First-principles data

oxidation of the Si–H bond of Si(OH)3-H in aqueous H2O2/NH3 solution, 3 more explicit waters, c(etchant) = 1 mol/L, etchant preassembled, oxidation in multiple steps by PBE0-D3(BJ)/SMD//B3LYP-D4 (remark: this method missed its lab check; the change with temperature is unreliable) → log10 of the Eyring rate constant per bond (s⁻¹) at 80 °C and 1 M preassociated etchant 1.2
pristine copper (100) substrate, Si atom (bonded to 4 H, and to 2 Cu of the surface) of intact adsorbed SiH4, 0.99 nm⁻² coverage by PBEsol ΔSCF on r2SCAN+rVV10 geometries (remark: not checked against measurements; at best metastable, as a reacted form is lower) → XPS chemical shift of Si 2p3/2 vs. Si bonded to 4 H in SiH4(g) (adsorbate-free surface work function added) -2.29 eV
O2 interstitial in melt-quenched amorphous InGaZnO4 (quench rate: 3 K/ps), average over sites adjacent to voids by HSE06 + transition-state theory with r2SCAN prefactors (remark: a learned potential made the glass; not checked against measurements; it may sooner change its charge at most sites; a lower hop is often missed; one hop doesn't show how mobile it is) → log10 rate of the lowest-barrier O2 diffusion hop, in s⁻¹, charge state 0, T = 100 °C -10.8, log10 rate of the lowest-barrier O2 diffusion hop, in s⁻¹, charge state 0, T = 250 °C -4.3, log10 rate of the lowest-barrier O2 diffusion hop, in s⁻¹, charge state 0, T = 400 °C -0.6
SiO2(101) (α-cristobalite, 4.9 single silanols/nm²), band of the symmetric C-H stretch of CH3 bonded to N (6 modes per cell) at the reacting site after the step Mg-O-H* + Hf(NMe2)4 → Mg-O-Hf(NMe2)3* + HNMe2 (earlier: MgCp2 binds at O-H and loses Cp as CpH, then H2O replaces the grafted group's Cp with OH, releasing CpH), slab model with a cell area of 1.6 nm² by r2SCAN+rVV10 (remark: such values missed their lab check in r2SCAN+rVV10; the product may have lower forms) → mean harmonic wavenumber weighted by IR intensity 2940 cm⁻¹, 0→1 transition wavenumber (Morse oscillator estimate) 2809 cm⁻¹, harmonic band position after H → D exchange 2110 cm⁻¹
HfO2 (space group Pca21, no. 29), oxygen-site nitrogen, charge state +1, 3-fold coordinated O site, C1 symmetry by r2SCAN meta-GGA → d(N–O) at the defect 1.552 angstrom, net spin magnetic moment 0 μ_B
single adatom of Zn on a one-layer-thick MoSe2 sheet, unreacted adsorbed state by HSE06+D3(BJ)//r2SCAN+rVV10 (remark: the same calculation in r2SCAN+rVV10 missed its lab check) → energy required to remove the adatom from the surface to vacuum as a free atom 0.44 eV
pristine Mo(110) slab, band of the rock of CH3 bonded to Ga (the lower in wavenumber of 2 such; one mode per cell) at the reacting site after the step GaMe3 → GaMe2* + Me*, slab model with a cell area of 1.1 nm² by rev-vdW-DF2 (remark: such values missed their lab check in r2SCAN+rVV10; the product may have lower forms) → harmonic vibrational frequency 674 cm⁻¹
interstitial H in the near-interface region of the SiO2/GaN(1-100) system, 5.3 Å into the GaN layer from interface 1, coordination 1 N (q = +1) and 3 Ga (q = -1) by r2SCAN meta-GGA (remark: one site in one model; its depth differs with its charge; the same calculation in HSE06 missed its lab check) → (+1/-1) charge transition level above the VBM of GaN 2.16 eV
cubic diamond (C), germanium-hydrogen pair (Ge_C–H_i), μ_tot(q = +1) = 0 μB, μ_tot(q = 0) = 1 μB by r2SCAN meta-GGA (remark: it has rearranged away from the named sites; the pair isn't bound at some charges; such values missed their lab check) → Franck–Condon shift dFC in charge state +1, from the geometry of charge state 0 0.14 eV, Huang–Rhys factor for lattice relaxation after the charge-state change 0 → +1, evaluated in charge state +1 2.3, effective vibrational quantum ħΩ at charge +1 along the generalized coordinate Q between charge states +1 and 0 61 meV, Franck–Condon shift dFC in charge state 0, from the geometry of charge state +1 0.38 eV, Huang–Rhys factor for lattice relaxation after the charge-state change +1 → 0, evaluated in charge state 0 3.8, effective vibrational quantum ħΩ at charge 0 along the generalized coordinate Q between charge states +1 and 0 98 meV
gas-phase reaction Mo(CO)5(PH3) → Mo(CO)5 + PH3 by a collision-limit estimate on CCSD(T)//PBE0-D3(BJ) (remark: not checked against measurements) → log₁₀ of the upper-bound high-pressure-limit rate coefficient in s⁻¹ at 200 °C 1.6, log₁₀ of the upper-bound high-pressure-limit rate coefficient in s⁻¹ at 300 °C 4.4, log₁₀ of the upper-bound high-pressure-limit rate coefficient in s⁻¹ at 400 °C 6.3
Si2N2O (space group Cmc21, no. 36), carbon-vacancy pair (C_N–V_N), charge +2, atom: N with 4 Si at 1.79 to 2.04 Å, 4.5 Å from the defect by r2SCAN meta-GGA → N Bader charge q (ground state) -2.31 e, Δq_Bader(N) relative to the pristine bulk 0.00 e
4H-SiC (space group P63mc), S on C's site next to vanadium (V, which isn't a vacancy) on Si's site, 4H polytype, charge +2, spin 1/2, on the quasi-cubic site of C and the quasi-cubic site of Si, about Cs symmetry by HSE06 hybrid DFT → combined contribution of all carbon atoms to the net spin magnetisation -0.03 electrons, combined contribution of all sulfur atoms to the net spin magnetisation 0.00 electrons, combined contribution of all silicon atoms to the net spin magnetisation 0.04 electrons, combined contribution of all vanadium atoms to the net spin magnetisation 0.98 electrons
the reaction Al(N(CH3)2)(C2H5)* → Al(N(CH3)2)* + C2H5* on Al-terminated D023-ZrAl3(110) by RPBE//rev-vdW-DF2 → activation barrier relative to the adsorbed reactant 0.74 eV
amorphous 2:3:1 indium-gallium-zinc oxide, O atom (bonded to 3 Ga; to 1 In and 2 Ga without the defect; 3.62 Å from the defect) at interstitial H (charge +1; as a hydroxyl; nearest metals Ga at 2.3 Å, Ga at 2.5 Å, Ga at 2.5 Å, Ga at 2.9 Å and Zn at 3.0 Å) by r2SCAN meta-GGA (remark: such values missed their lab check; a learned potential made the glass; includes a lasting rearrangement of the glass) → electric quadrupole coupling constant C_Q of the O-17 nucleus 4.94 MHz, asymmetry parameter of the nuclear quadrupole interaction 0.63
fluorinated wurtzite ZnO(10-10) with 11.9 F per nm², surface Zn atom (bonded to H, 2 F and 2 O; 0.9 Å below the adsorbate-free surface's top heavy atom) beside reacted B2H6 (rearranged), 0.75 nm⁻² coverage by PBEsol ΔSCF on r2SCAN+rVV10 geometries (remark: its lab check passed, but had no case like this; the surface is metastable, as it has a lower form; other products may be lower) → ΔEB(Zn 2p3/2) relative to the substrate line 0.59 eV
Ti-for-Al substitution at the CSL interface of RuAl(110) and TiN(111) (N-terminated), substitutional on Al (0.7 Å from the interface plane, one solute per 1.64 nm²), 13:21 commensurate cells, misorientation 11.3°, TiN strains 1.7% and -1.2% by r2SCAN meta-GGA (remark: not checked against measurements; an idealized interface, with no sites tried inside the TiN) → segregation energy E_seg (zero: solute substituting in bulk RuAl, negative: bound) -0.65 eV
reaction RhCl(CO)2* + Si* → Rh(CO)2* + SiCl* on Si-terminated MnP-type RhSi(011) (axes b < a < c) precovered with 12.6 Si per nm², periodic surface cell of 1.58 square nanometres by harmonic transition-state theory on rev-vdW-DF2 (remark: this method missed its lab check on clean surfaces' barriers; the surface itself rearranges; an adsorbed state may be short-lived; it may split as it lands; the search may have missed a lower arrangement of the layer; may be too fast, as any rise to the separated fragments isn't counted) → log10 k_fwd (s⁻¹ per site, unit coverages) at 200 °C 7.3, log10 k_fwd (s⁻¹ per site, unit coverages) at 300 °C 8.2, log10 k_fwd (s⁻¹ per site, unit coverages) at 400 °C 8.9
excess Ru atom in non-crystalline CaMgSi2O6, net charge +4, mean of per-cell minimum-energy sites by r2SCAN meta-GGA (remark: this method missed its lab check; a learned potential made the glass) → nearest-neighbor distance of Ru 1.93 angstrom
amorphous indium lanthanum oxide (In:La = 5:1 in atomic ratio) with interstitial hydrogen, site-averaged value by DD-PBE0 (remark: a learned potential made the glass; leaves out levels buried in the valence band, so may be too shallow) → filled H KS level vs. CBM, -1 charge state -2.64 eV
V_O–H complex near the a-HfO2/a-Al2O3 interface, z = 5.5 Å into amorphous HfO2, with z = 0 at interface 1 by HSE06 hybrid DFT (remark: one site in one model; a lower structure may be missing; the passivant doesn't stay bonded at the defect; includes a wider rearrangement of the stack; an unsure charge correction; not checked against measurements) → binding energy of H relative to a free H atom (positive if bound), Fermi level at the VBM of amorphous HfO2 5.54 eV, energy gain on capture of a free H atom (positive if bound), Fermi level at the centre of the a-HfO2 gap 2.77 eV
Cu on Mo at the coincident-site interface of tetragonal MoSi2 (110) and bcc Ta (110), most stable site, 1 solute atom per 1.06 nm² of interface area, commensurate at 3:7 surface cells, rotation 24.7°, ε(Ta) = 1.4% and -3.1% by r2SCAN meta-GGA (remark: an idealized interface, with no sites tried inside the Ta) → distance from the Cu solute to the nearest Si atom 2.45 angstrom, distance from the Cu solute to the nearest Ta atom 2.81 angstrom, distance from the Cu solute to the nearest Mo atom 2.99 angstrom, Cu solute charge from Bader analysis -0.24 e, Cu solute Voronoi volume 14.1 Å³
excess Mg atom in non-crystalline Pd80Si20, relaxed from the largest voids, site-averaged by r2SCAN meta-GGA (remark: a learned potential made the glass) → net Bader charge on Mg at the saddle point of the lowest-barrier jump 1.60 e, Mg Bader volume in the transition state for the lowest-barrier migration hop 5.4 Å³, Mg magmom at the transition state of the easiest hop 0 μ_B, closest-atom distance from Mg at the transition state of the lowest-barrier diffusion hop 2.49 angstrom
pristine (111) facet of Pt, ordered monolayer of the alkyne C14H26 (R-C≡CH → RCC* + ½ H2, R = dodecyl) by BEEF-vdW on rev-vdW-DF2 geometries (remark: this kind of calculation missed its lab check) → molecular areal density of lowest energy per molecule (candidates 3.75, 4.28 and 5) 3.75 molecules/nm²
Ga2O3 in the amorphous phase, Ga atom (bonded to 4 O; 2.81 Å from the defect) at an O vacancy holding one H (charge +1; as H on metal; the missing O was bonded to 3 Ga; nearest metals Ga at 1.9 Å, Ga at 2.0 Å, Ga at 2.4 Å, Ga at 2.8 Å and Ga at 3.6 Å) by r2SCAN meta-GGA (remark: such values missed their lab check; a learned potential made the glass) → nuclear quadrupole coupling constant C_Q of ⁷¹Ga 6.3 MHz, asymmetry parameter of the nuclear quadrupole interaction 0.39